| Formula | Theory | Remark | Ideal work of separation (W_sep) [J m-2] |
|---|---|---|---|
| P63/mmc Cr2AlC(0001) on R3m GeTe(11-20) | r2SCAN+rVV10 | this method failed a lab check: work of separation | 2.90 |